Calculated properties

## SiGe in P3m1, neutral point defect Ge_Si (site 1 of 4), 32-atom supercell, Ge-rich conditions
PBEsol results
formation energy: 0.07 eV

## sulvanite-type Cu3TaSe4 in P-43m, neutral Se vacancy, 32-atom cell, from the pure elements
r2SCAN+rVV10 results
remark: doubtful: it includes the strain energy of another functional's geometry
formation energy: 4.24 eV

## C15 ZrNi2, neutral point defect Ni_Zr, 24-atom supercell, Ni-rich conditions
PBE results
formation energy: -1.72 eV

## ZrSiO4 in Imm2, neutral point defect V_O (site 2 of 4), 36-atom cell, chemical potentials of the pure elements
SevenNet-l3i5+D3(BJ) (machine-learned potential) results
formation energy: 5.34 eV

## yttrium scandium aluminum nitride YSc3AlN5 in R3m, neutral point defect V_N (site 5 of 5), 30-atom cell, chemical potentials of the pure elements
r2SCAN results
remark: doubtful
formation energy: 3.96 eV

## sodium silver fluoride Na5AgF6 in P2/m, neutral point defect V_F (site 3 of 4), 24-atom cell, chemical potentials of the pure elements
WC results
remark: doubtful: it includes the strain energy of another functional's geometry
formation energy: 6.18 eV

## Sc2Ta2GaAs in F222, neutral Ga-on-As antisite, 36-atom cell, from the pure elements
PBE results
formation energy: 1.49 eV

## Sc8InGaAl2N12 in P-1, neutral point defect V_N (site 1 of 6), 24-atom cell, chemical potentials of the pure elements
PBE results
formation energy: 2.24 eV